* PtNi3 (space group P63/mmc), Co substituting for Ni, 1 in 18: r2SCAN meta-GGA density of states within about 0.4 eV of the Fermi level 1.183 states/eV per atom, spin polarisation near the Fermi level -73.42 %, net spin moment of the cell 18.05 μB, largest spin moment on one atom 2.159 μB
* LaY3Ni8 (space group Cm), neutral Ni vacancy (site 3 of 4), 36-atom cell: HSE06 hybrid DFT density of states within about 0.4 eV of the Fermi level 0.388 states/eV per atom
* tetragonal In5S8 (indium sulfide) (space group I-4m2), neutral S-site vacancy (4-fold site), supercell size: 26 atoms: DFT (PBEsol) density of states within about 0.4 eV of the Fermi level 0.232 states/eV per atom
* PdTe4 (space group Pmna), Se substituting for Te (4-fold site), 1 in 32: r2SCAN+SOC density of states within about 0.4 eV of the Fermi level 0.474 states/eV per atom